DFT results

r2SCAN+rVV10 predicts that the reaction O-H* + SiH3Cl → O-SiH3* + HCl (first ligand exchange) on SiO₂(101) (α-cristobalite, 4.9 single silanols/nm²) (1.63 nm² cell) (remark: charges from the smooth valence density) has an effective Bader charge at the TS geometry of the O atom taking part in the reaction of -1.55 e, an effective Bader charge at the TS geometry of the H atom taking part in the reaction of 0.72 e, an effective Bader charge at the TS geometry of the Si atom taking part in the reaction of 2.70 e and an effective Bader charge at the TS geometry of the Cl atom taking part in the reaction of -0.75 e.